Calculated properties

crystal; space group; case; theory; remark; double donor level (2+/+) above Ev [eV]
InAl3P4; P-43m, cubic; Ta dopant on an In site, ordered phase of the alloy; G0W0 from r²SCAN + r²SCAN relaxation energies; "spin-orbit coupling matters here, and is left out; less sure for a partly filled d or f shell; the host's gap may be too narrow; not converged with the cell's size; not checked against measurements"; 0.90